Simulation summary

Compound, Symmetry, System, Functional, Result, expt.
SSe2TeZn4, P3m1, biaxially strained by +2.4% in the (0001) plane, PBEsol+D3(BJ), volume 23 Å³ per atom, -
LaNi2Sn2, I4/mmm, -, RPBE, volume 22 Å³ per atom, -
Al4AsP2Sb, Cm, "ε_[010] = -3%, uniaxial", GFN1-xTB (tight binding), strain energy 6.010 meV atom⁻¹; uniaxial normal stress (compression negative) -2.978 GPa, -
rutile titanium(IV) oxide, -, biaxially strained by -1.5% in the (001) plane, DFT-PBEsol, calculated band-gap energy 1.9 eV, "unstrained TiO2 (rutile, P42/mnm): band gap 3.0 eV (bulk)"